crystal, symmetry, method, result
C12H10BiI3N2, P-1, r2SCAN+rVV10, Bi 6s electron count per atom (filled states) 2.0; normalized first moment of the occupied Bi 6s projected density of states about the VBM -9.70 eV; Bi 6p electron count per atom (filled states) 2.1; normalized first moment of the occupied Bi 6p projected density of states about the VBM -3.22 eV; I 5p electron count per atom (filled states) 5.4; normalized first moment of the occupied I 5p projected density of states about the VBM -0.95 eV
La(CN2)Br, P21/m, r2SCAN shifted to the HSE06 gap, RI at 589 nm (along b) 2.02; refractive index n for 589 nm light polarised almost normal to the a–b plane 2.05; principal refractive index at 589 nm (9° from a) 2.50